hydroxylated rutile SnO2(110), with 4.7 terminal OH and 4.7 bridging OH per nm², etch step *Sn + *OH + HCl(g) → *Sn-Cl + H2O(g) (HCl turning OH into H2O), lateral cell area of 1.29 nm²; r²SCAN+rVV10 (remark: sensitive to the slab's thickness); Sn-Cl distance in the product between the atoms that were meant to bond 4.21 Å